Computed values

Crystal  Space group  Case  Method  Remark  Bulk modulus K [GPa]
rhombohedral Zn<sub>8</sub>Y<sub>3</sub>Ca  R3m  -  PET-OMAD-S (machine-learned potential)  -  66
cubic Zn<sub>3</sub>MgPo<sub>4</sub>  P-43m  -  HSE06  -  38
tetragonal Mo<sub>5</sub>WTa<sub>2</sub>  I4/mmm  -  PET-MAD-S 1.6 (machine-learned potential)  -  188
tetragonal Zr<sub>4</sub>HfC<sub>4</sub>N  I4/mmm  -  SevenNet-l3i5 (machine-learned potential)  -  232
KIn3I4  Cmmm  -  r2SCAN  -  15
tetragonal GaIn<sub>4</sub>P<sub>4</sub>As  I-4m2  -  GFN1-xTB (tight binding)  -  67
tetragonal Ga<sub>2</sub>Al<sub>3</sub>N<sub>5</sub>  I-4m2  -  SevenNet-l3i5 (machine-learned potential)  -  188
rhombohedral Zn<sub>5</sub>Mg<sub>2</sub>S<sub>4</sub>Se<sub>3</sub>  R3m  -  PET-MAD-S 1.6 (machine-learned potential)  -  63
rhombohedral InHgSbSe  R3m  -  PBEsol  -  44
trigonal HgCd<sub>2</sub>S<sub>3</sub>  P3m1  -  r2SCAN  -  60
orthorhombic Sr<sub>3</sub>SiH<sub>2</sub>  Cmcm  -  PBEsol  -  31
monoclinic AlGaBP<sub>3</sub>  Cm  -  r2SCAN  -  107
tetragonal Fe<sub>3</sub>MnLa<sub>2</sub>As<sub>4</sub>  P-4m2  -  SevenNet-0 (machine-learned potential)  not the ground state  85
tetragonal BaLaO<sub>2</sub>Br  I4mm  in the unit cell of LaPbO<sub>2</sub>Br  SevenNet-l3i5+D3(BJ) (machine-learned potential)  -  47
monoclinic ZnCu<sub>2</sub>SiS<sub>2</sub>Te<sub>2</sub>  C2  -  PET-MAD-S 1.6 (machine-learned potential)  -  66
tetragonal NiPt<sub>5</sub>As  P4/mmm  -  PET-OMat-S (machine-learned potential)  -  198
FeCo4Pd  P3m1  -  PET-OMat-S (machine-learned potential)  -  137
Cu3AgO4  Pmmm  -  MACE-MPA-0 (machine-learned potential)  -  119
triclinic V<sub>3</sub>TaB<sub>4</sub>  P-1  -  SevenNet-l3i5 (machine-learned potential)  -  263
trigonal WTiS<sub>3</sub>Se  P3m1  -  r²SCAN+D3(BJ)  -  54
monoclinic Pb<sub>3</sub>Rb<sub>2</sub>Te<sub>5</sub>  C2/m  -  PET-MAD-S 1.6 (machine-learned potential)  -  19
rhombohedral PtGa<sub>2</sub>SrO<sub>6</sub>  R-3  -  MACE-MPA-0 (machine-learned potential)  -  101
tetragonal Cd<sub>2</sub>Ba<sub>2</sub>Sb<sub>2</sub>O  I4/mmm  -  SevenNet-l3i5 (machine-learned potential)  -  36
Ti2Cu2GeSiSb2  P-4m2  on the lattice of Zr2Cu2GeSiSb2  PET-OMat-S (machine-learned potential)  -  64